* Ag4Al5 (space group I4/mmm), (100) surface, 4.3 Å film: hybrid DFT (HSE06) calculated band gap 0.0 eV